Task: estimate the PBE0-D3(BJ) result for the gas-phase reaction W(OEt)6 → W(OEt)5 + OEt.
Answer: d(W-O) to the leaving ligand in the reactant 1.930 angstrom, total bond order to the leaving ligand (Wiberg-Mayer analysis) 0.78, compliance-based force constant of the bond that breaks 281 N/m, Bader charge of the leaving ligand in the reactant -0.58 e and D$_e$ to unrelaxed fragments 423 kJ/mol

Q: What does PBE0-D3(BJ) give for the gas-phase reaction WF5(OtBu) → WF5 + OtBu?
A: The d(W-O) to the leaving ligand in the reactant is 1.795 angstrom, the total bond order to the leaving ligand (Wiberg-Mayer analysis) is 1.18, the compliance-based force constant of the bond that breaks is 593 N/m, the Bader charge of the leaving ligand in the reactant is -0.35 e and the D$_e$ to unrelaxed fragments is 520 kJ/mol.

Task: estimate the PBE0-D3(BJ) result for the gas-phase reaction WCl5(OSiMe3) → WCl5 + OSiMe3.
Answer: d(W-O) to the leaving ligand in the reactant 1.802 angstrom, total bond order to the leaving ligand (Wiberg-Mayer analysis) 1.17, compliance-based force constant of the bond that breaks 516 N/m, Bader charge of the leaving ligand in the reactant -0.33 e and D$_e$ to unrelaxed fragments 464 kJ/mol

Task: estimate the PBE0-D3(BJ) result for the gas-phase reaction W(NtBu)2(OH)2 → W(NtBu)2(OH) + OH.
Answer: d(W-O) to the leaving ligand in the reactant 1.907 angstrom, total bond order to the leaving ligand (Wiberg-Mayer analysis) 0.84, compliance-based force constant of the bond that breaks 391 N/m, Bader charge of the leaving ligand in the reactant -0.59 e and D$_e$ to unrelaxed fragments 494 kJ/mol